Calculated properties

antiparallel bilayer of GaSe-type AlSe on HfSe2 midway between AbC AccA and AbC BaaB stacking, stacking order: bottom → top, anions: uppercase, in-plane lattices: strained to match by rev-vdW-DF2 (remark: not checked against measurements) → potential step (top vacuum minus bottom vacuum) 66.7 mV
gas-phase dissociation W(C2Me2)(CO)5 → W(C2Me2)(CO)4 + CO, C2Me2: 2-butyne by PBE0-D3(BJ)//ωB97X-D3(BJ) (remark: not checked against measurements) → BDE(0 K) 0.87 eV
ZrSiO$_4$ (space group #141), hydrogen–vacancy defect pair (H$_\text{i}$–V$_\text{O}$), charge -3, C1 symmetry, local vibrational mode: the 3rd highest of 3, in a phonon gap by PBEsol at r2SCAN's lattice (remark: its lab check passed, but had no case like this; may lie within the host's longitudinal optical band) → harmonic frequency 695 1/cm
amorphous In-Ga-Zn oxide (In:Ga:Zn = 3:2:1), O atom (bonded to 3 In and 1 Ga; 3.53 Å from the defect) at interstitial H (charge +1; as a hydroxyl; nearest metals Ga at 2.4 Å, Zn at 2.7 Å, In at 2.7 Å, Ga at 2.8 Å and In at 3.2 Å) by r2SCAN meta-GGA (remark: such values missed their lab check; a learned potential made the glass) → C_Q (e²qQ/h) of ¹⁷O 3.79 MHz, EFG asymmetry parameter η 0.33